{"formula": "FeCoPt6", "sg": "P4mm, No. 99", "xc": "GGA-PBE", "total magnetic moment per atom [μB per atom]": 0.0}
{"formula": "CuH4CoO4", "sg": "P-1, No. 2", "xc": "r2SCAN+rVV10", "total magnetic moment per atom [μB per atom]": 0.4}
{"formula": "NdSe", "sg": "Fm-3m", "case": "on the lattice of NdTe", "xc": "LDA (VWN)", "total magnetic moment per atom [μB per atom]": 1.9}
{"formula": "MnPO3", "case": "sheet", "xc": "r²SCAN", "remark": "not the ground state", "total magnetic moment per atom [μB per atom]": 1.0}